Simulation summary

amorphous InGaZnO4, O atom (bonded to 1 In and 2 Zn; 1.57 Å from the defect) at interstitial H (charge +1; as a hydroxyl; nearest metals Zn at 2.3 Å, Zn at 2.3 Å, Zn at 2.6 Å, Zn at 2.6 Å and In at 2.8 Å) by r2SCAN (remark: such values missed their lab check; a learned potential made the glass) => quadrupole coupling C_Q of ¹⁷O 4.37 MHz, field-gradient asymmetry η 0.55